Within r2SCAN meta-GGA, the Pa2GeSe (001) surface (I4_1/amd) (remark: on (001), next to Ge and Pa) is found to have an energy of H2's fragments side by side in r2SCAN of -0.17 eV.
Within r2SCAN meta-GGA, the Ni4Ga3Sb (110) surface (Im-3m) (remark: on the NiGa side of (110), next to Ga and Ni) is found to have an energy of H2's fragments side by side in r2SCAN of -0.03 eV.
Within r2SCAN meta-GGA, the Co4GeP3 (100) surface (P2_1/m) (remark: on (100), next to Co and Ge) is found to have an energy of H2's fragments side by side in r2SCAN of -0.68 eV.
Within r2SCAN meta-GGA, the (211) surface of RbMoO3 (Pm-3m) (remark: on (211), next to Mo, O and Rb) is found to have an energy of H2's fragments side by side in r2SCAN of 0.38 eV.
the RhTi2Se4 (101) surface (C2/m) was studied in r2SCAN meta-GGA (remark: on (101), next to Rh), where its energy of H2's fragments side by side in r2SCAN equals 0.43 eV.
Within r2SCAN meta-GGA, the Cu2SiSe3 (010) surface (Cc) (remark: on (010), next to Se and Si) is found to have an energy of H2's fragments side by side in r2SCAN of -0.06 eV.
the Mn3Sc4Cr2O12 (001) surface (I4_1/amd) was studied in r2SCAN meta-GGA (remark: on (001), next to Mn), where its energy of H2's fragments side by side in r2SCAN equals 1.57 eV.
Within r2SCAN meta-GGA, the Ba2MnO3 (011) surface (Pnma) (remark: on (011), next to Ba and O) is found to have an energy of H2's fragments side by side in r2SCAN of -0.36 eV.
the MnP-type RuP (011) surface was studied in r2SCAN meta-GGA (remark: on (011), next to Ru), where its energy of H2's fragments side by side in r2SCAN equals 0.11 eV.
Within r2SCAN meta-GGA, the Mo2OsAs7 (112) surface (I4/mmm) (remark: on (112), next to Os) is found to have an energy of H2's fragments side by side in r2SCAN of -0.63 eV.
Within r2SCAN meta-GGA, the (103) surface of Na3Ca2TaO6 (Fddd) (remark: on (103), nearest to Ca and O) is found to have an energy of H2's fragments side by side in r2SCAN of -0.25 eV.
Within r2SCAN meta-GGA, the In2Nb6P3S6 (0001) surface (P-62m) (remark: on (0001), next to In) is found to have an energy of H2's fragments side by side in r2SCAN of 0.87 eV.
Within r2SCAN meta-GGA, the K6Bi2O (100) surface (C2/m) (remark: on (100), next to K and O) is found to have an energy of H2's fragments side by side in r2SCAN of -0.79 eV.
the Rh8Zn6Te (001) surface (P4/mmm) was studied in r2SCAN meta-GGA (remark: on (001), next to Rh), where its energy of H2's fragments side by side in r2SCAN equals -1.31 eV.
Within r2SCAN meta-GGA, the Na3Ca2SbO6 (103) surface (Fddd) (remark: on (103), nearest to Ca and O) is found to have an energy of H2's fragments side by side in r2SCAN of -0.25 eV.
Within r2SCAN meta-GGA, the Ta2SbSe2 (10-1) surface (P2_1/m) (remark: on (10−1), next to Ta) is found to have an energy of H2's fragments side by side in r2SCAN of 0.20 eV.